DFT results

formula	symmetry	case	functional	remark	result
ZnMoF6(11-20) surface	R-3	13.0 Å film	GAM	-	conduction band minimum below the vacuum level 6.0 eV
Fe3Pd13	Amm2	neutral palladium vacancy (site 5 of 7), 32-atom cell, Pd-rich	DFT (r2SCAN)	-	energy of formation 1.5 eV
Zr4SnSe10	C2/m	-	optB88-vdW	doubtful: it includes the strain energy of another functional's geometry	E_f -1.2 eV per atom
Cs2Ag2TiS4	P42/mcm	antimony-for-titanium substitution, 1 in 4	hybrid DFT (HSE06)	-	energy of substitution 5.4 eV
Sr2PdAg(110) surface	P4/mmm	5.3 Å film	HISS	-	calculated bandgap 0.0 eV
KNa2VO4	-	(100)-cut slab, about 14 Å thick (on the ordered crystal's own axes), with Se for the outermost O	hybrid DFT (HSE06)	-	calculated bandgap 2.6 eV
LaNi2O4	C2/c	potassium-for-lanthanum substitution, 1 in 4	hybrid DFT (HSE06)	-	calculated maximum bandgap in the neighbourhood of the Fermi energy 1.995 eV; calculated occupied-unoccupied gap 1.995 eV; net spin magnetisation per cell 6 Bohr magnetons; largest single-site spin moment (m_max) 0.854 Bohr magnetons
TiIrZn2	F-43m	tantalum-for-titanium substitution, 1 in 8	TM	doubtful: it includes the strain energy of another functional's geometry	energy of substitution 0.6 eV
Pd6MnCoPt2Ni14	Fmm2	-	PET-OMat-S (machine-learned potential)	-	shear sound speed (polycrystalline) 2.700 km s⁻¹; Debye characteristic temperature from elastic data 386.2 K
CaLa3Pt2Si2	Pm	-	PET-OMAD-S (machine-learned potential)	-	B0 74 GPa
Li2RuBr6	P-31m	-	r2SCAN+D3(BJ)-ATM	-	net spin moment 0.2 μB per atom
W3AgRh8	P1	far pair	vdW-DF3-opt1	doubtful: it includes the strain energy of another functional's geometry	E(pair) − E(isolated defects) 0.029 eV